We ran r2SCAN+U on Cr₂La₂BaO₇ in I4/mmm, No. 139 and found that its hole mass (in the ab plane) is 2.4 m_e and its hole mass (along c) is 20 m_e.